The H_i–Au_Si complex in Si (q = -2) was studied in r²SCAN (remark: such values missed their lab check; one k-point can split like atoms by about 0.3 eV; the frozen core may make Si's shifts 10 to 20% too large), where its Si 2p core-electron binding energy shift ΔCEBE referenced to defect-free bulk (initial-state model, mean of 3 atoms at a distance of 2.3 Å from the defect centre) equals -1.00 eV, its Si 2p core-electron binding energy shift ΔCEBE referenced to defect-free bulk (initial-state model, mean of 3 atoms at a distance of 3.1 Å from the defect centre) equals -0.63 eV, its Si 2p initial-state CLS (binding-energy scale, perfect-crystal reference) of one atom at a distance of 3.2 Å from the defect centre equals -0.82 eV, its Si 2p initial-state CLS (binding-energy scale, perfect-crystal reference) of one atom at a distance of 3.6 Å from the defect centre equals -0.47 eV, its Si 2p core-electron binding energy shift ΔCEBE referenced to defect-free bulk (initial-state model, mean of 2 atoms at a distance of 3.7 Å from the defect centre) equals -0.48 eV and its Si 2p core-electron binding energy shift ΔCEBE referenced to defect-free bulk (initial-state model, mean of 6 atoms at a distance of 4.0 Å from the defect centre) equals -0.68 eV.